Relaxed structures from a DFT study of the reaction O-SiH(NMe2)2* + OH → O-SiH(NMe2)(NMeCH2)* + H2O (hydrogen abstraction by a radical; following O-H* + SiH(NMe2)3 → O-SiH(NMe2)2* + HNMe2; the grafted Si is bonded to one O of the surface) on α-cristobalite SiO2(101) with 4.9 single silanols per nm²

They can include metastable forms, forms that only their symmetry keeps from distorting, and reference structures, such as a clean host or a free molecule. Many lattices were held, and may come from another functional. Learned potentials proposed many of the starting structures, and made any amorphous part.

A slab (4 C, 29 H, 2 N, 65 O and 33 Si atoms, net moment 1 μB), relaxed in r2SCAN+rVV10 with the first 40 atoms held:
133
Lattice="12.8567 0 0 -2.0524 12.6918 0 0 0 27.5" pbc="T T F"
H 7.08 2.814 6
H 3.353 5.987 6
H -0.375 9.16 6
H 8.755 12.333 6
H 1.73 0.184 6.474
H 10.859 3.357 6.474
H 7.132 6.53 6.474
H 3.405 9.703 6.474
O 5.86 1.102 7.332
O 2.133 4.275 7.332
O 11.262 7.448 7.332
O 7.535 10.621 7.332
Si 6.589 2.542 7.355
Si 2.862 5.715 7.355
Si -0.866 8.888 7.355
Si 8.264 12.061 7.355
Si 2.254 0.295 7.843
O 9.267 0.518 7.773
Si 11.383 3.467 7.843
O 5.539 3.691 7.773
Si 7.656 6.64 7.843
O 1.812 6.864 7.773
Si 3.929 9.813 7.843
O 10.941 10.037 7.773
O 0 2.816 7.898
O 9.129 5.989 7.898
O 5.402 9.162 7.898
O 1.675 12.335 7.898
Si 5.232 0.017 8.345
O 2.383 1.84 8.29
Si 1.505 3.19 8.345
O 11.512 5.013 8.29
Si 10.634 6.363 8.345
O 7.785 8.186 8.29
Si 6.907 9.536 8.345
O 4.058 11.358 8.29
O 7.806 2.577 8.414
O 4.078 5.75 8.414
O 0.351 8.923 8.414
O 9.481 12.096 8.414
Si 9.107 1.721 8.846
O 10.408 2.678 8.865
Si 5.374 4.886 8.853
O 6.678 5.844 8.869
Si 1.653 8.071 8.863
O 2.959 9.02 8.865
Si 10.778 11.239 8.85
O -0.772 12.191 8.867
O 5.291 0.661 9.818
O 1.537 3.849 9.814
O 10.636 6.989 9.835
O 6.907 10.154 9.835
O 8.929 1.132 10.339
O 5.155 4.257 10.328
O 10.55 10.681 10.348
O 1.476 7.571 10.396
Si 4.612 0.377 11.245
O 0.064 2.189 11.21
O 1.804 11.638 11.193
Si 0.861 3.6 11.25
O 9.134 5.405 11.305
Si 9.972 6.792 11.294
Si 6.28 9.942 11.304
O 5.478 8.533 11.352
O 3.553 1.564 11.545
O -0.138 4.816 11.594
O 9.001 8.035 11.63
O 5.276 11.169 11.63
Si 9.413 1.394 11.86
Si 5.635 4.45 11.863
Si 1.932 7.755 11.946
Si 11.074 10.899 11.865
O -0.313 10.264 12.027
O 10.873 0.764 12.136
O 7.111 3.837 12.091
O 9.543 2.967 12.19
O 5.736 6.019 12.201
O 3.4 7.137 12.196
O -1.642 12.469 12.237
O 5.755 0.417 12.39
Si 12.421 1.147 12.354
O 2.029 3.584 12.371
Si 8.634 4.293 12.375
O 11.146 6.766 12.407
Si 4.976 7.42 12.427
O 2.029 9.305 12.429
O 7.462 9.997 12.398
Si 1.201 10.699 12.379
Si 3.319 2.668 12.706
O 8.344 0.664 12.828
O 4.608 3.643 12.836
Si -0.379 5.92 12.76
Si 8.785 9.151 12.795
Si 5.063 12.304 12.762
O 0.872 6.942 12.862
O 10.057 10.146 12.867
O 1.277 11.578 13.742
O -0.206 1.846 13.814
O 8.735 4.856 13.894
O 5.398 7.854 13.93
H 3.031 0.892 14.003
H 0.713 1.843 14.125
O 2.955 1.862 14.083
H -0.473 4.224 14.214
O -0.666 5.17 14.175
H 9.594 5.179 14.191
O 4.907 11.639 14.208
O 8.591 8.479 14.254
H 7.738 8.042 14.379
H 4.996 8.635 14.364
H 1.88 11.381 14.535
H 6.53 1.864 14.7
H 5.059 0.879 14.817
H 2.406 9.093 15.201
H 4.449 9.636 15.28
C 5.846 1.352 15.393
Si 4.416 11.1 15.689
H 5.423 2.127 16.044
C 2.074 9.696 16.045
H 0.983 9.777 15.996
N 2.658 11.052 15.986
N 6.575 0.381 16.163
H 8.047 1.814 16.54
O 5.482 10.907 16.95
H 0.944 11.889 16.875
H 4.443 0.188 17.044
C 7.548 0.976 17.041
H 2.34 9.174 16.974
H 5.813 10.006 16.999
C 2.027 11.855 17.038
H 8.26 0.233 17.384
H 7.019 1.394 17.911
H 2.204 11.424 18.033

A slab (4 C, 27 H, 2 N, 64 O and 33 Si atoms, net moment 1 μB), relaxed in r2SCAN+rVV10 with the first 40 atoms held:
130
Lattice="12.8567 0 0 -2.0524 12.6918 0 0 0 27.5" pbc="T T F"
H 7.08 2.814 6
H 3.353 5.987 6
H -0.375 9.16 6
H 8.755 12.333 6
H 1.73 0.184 6.474
H 10.859 3.357 6.474
H 7.132 6.53 6.474
H 3.405 9.703 6.474
O 5.86 1.102 7.332
O 2.133 4.275 7.332
O 11.262 7.448 7.332
O 7.535 10.621 7.332
Si 6.589 2.542 7.355
Si 2.862 5.715 7.355
Si -0.866 8.888 7.355
Si 8.264 12.061 7.355
Si 2.254 0.295 7.843
O 9.267 0.518 7.773
Si 11.383 3.467 7.843
O 5.539 3.691 7.773
Si 7.656 6.64 7.843
O 1.812 6.864 7.773
Si 3.929 9.813 7.843
O 10.941 10.037 7.773
O 0 2.816 7.898
O 9.129 5.989 7.898
O 5.402 9.162 7.898
O 1.675 12.335 7.898
Si 5.232 0.017 8.345
O 2.383 1.84 8.29
Si 1.505 3.19 8.345
O 11.512 5.013 8.29
Si 10.634 6.363 8.345
O 7.785 8.186 8.29
Si 6.907 9.536 8.345
O 4.058 11.358 8.29
O 7.806 2.577 8.414
O 4.078 5.75 8.414
O 0.351 8.923 8.414
O 9.481 12.096 8.414
Si 9.107 1.721 8.849
O 10.408 2.678 8.865
Si 5.377 4.888 8.855
O 6.679 5.846 8.867
Si 1.651 8.068 8.862
O 2.958 9.018 8.865
Si 10.776 11.238 8.851
O -0.774 12.19 8.867
O 5.283 0.655 9.821
O 1.534 3.829 9.825
O 10.661 7.001 9.825
O 6.903 10.163 9.834
O 8.927 1.149 10.348
O 5.179 4.285 10.344
O 10.533 10.672 10.344
O 1.462 7.546 10.383
Si 4.589 0.375 11.244
O 0.071 2.16 11.229
O 9.161 5.357 11.223
O 1.766 11.644 11.183
Si 0.865 3.573 11.265
Si 9.975 6.759 11.259
O 5.483 8.508 11.304
Si 6.261 9.931 11.294
O 3.55 1.576 11.546
O -0.143 4.788 11.603
O 8.972 7.977 11.592
O 5.25 11.142 11.645
Si 9.399 1.382 11.879
Si 5.638 4.484 11.885
Si 1.911 7.742 11.933
Si 11.049 10.865 11.867
O -0.335 10.239 12.02
O 10.862 0.76 12.149
O 7.122 3.899 12.141
O 9.526 2.951 12.243
O 5.728 6.05 12.25
O 3.38 7.125 12.182
O -1.678 12.428 12.262
O 5.732 0.406 12.391
Si 12.413 1.123 12.374
O 2.025 3.567 12.396
Si 8.664 4.311 12.364
O 11.127 6.75 12.396
Si 4.941 7.45 12.414
O 2.011 9.294 12.386
O 7.442 9.968 12.398
Si 1.179 10.686 12.366
Si 3.332 2.667 12.725
O 8.327 0.63 12.824
O 4.608 3.662 12.833
Si -0.397 5.905 12.751
Si 8.75 9.089 12.752
O 10.027 10.078 12.847
Si 5.034 12.289 12.764
O 0.854 6.925 12.853
O 1.272 11.529 13.742
O -0.201 1.817 13.833
O 8.886 5 13.828
O 5.173 8.048 13.905
H 3.159 0.902 14.067
O 3.011 1.864 14.109
H 0.71 1.772 14.161
H 9.795 4.964 14.162
O -0.737 5.167 14.165
H 6.088 8.205 14.179
O 8.406 8.351 14.164
O 4.848 11.609 14.209
H -0.404 4.268 14.283
H 8.714 7.443 14.274
H 1.932 11.304 14.497
H 5.929 1.469 14.61
H 3.429 9.118 15.005
H 1.717 9.16 15.467
C 6.14 1.717 15.65
H 6.965 2.438 15.671
C 2.724 9.483 15.754
N 2.771 10.954 15.83
Si 4.391 11.623 15.765
H 5.245 2.196 16.064
N 6.491 0.521 16.409
H 5.305 10.772 16.551
H 0.839 11.154 16.629
H 2.971 9.023 16.72
C 1.863 11.461 16.868
H 1.902 12.551 16.903
C 6.733 0.704 17.761
H 2.114 11.072 17.864
H 6.536 1.671 18.202
H 5.008 12.557 18.358
